At the r2SCAN+rVV10 level, perovskite BaTiO3 with 1 Y for Ti and 1 Ta for Ti in 8 formula units (lowest arrangement found, stress-free, space group Cm, pseudocubic axes a ≤ b ≤ c) (remark: not checked against measurements) shows a cell parameter a of 4.041 Å, a unit cell parameter b of 4.041 Å, a lattice constant c of 4.142 Å, a V/f.u. of 67.62 Å^3, an average inter-octahedral bond angle at the shared anions of 171.8 degrees and a maximum deviation from 90° of the angles between lattice vectors of 0.2 degrees. According to DFT (PBEsol), Al solute at the fcc Rh Σ5 (001) twist grain boundary (one solute atom per 0.72 nm²) (remark: only its sign in r2SCAN was checked against measurements) has a Rice-Wang change in work of separation per solute atom, solute at its most stable site on either fracture surface (negative if embrittling) of 0.07 eV.